Calculated properties

Ga7AlAs8 [F-43m], Pt_Ga, an ordered alloy, on the 4a site with 4 As neighbours at a mean 2.46 Å by HSE06 → shortest Pt–As bond length, q = -2 2.41 Å, off-centre displacement of the Pt atom at charge -2 0.11 Å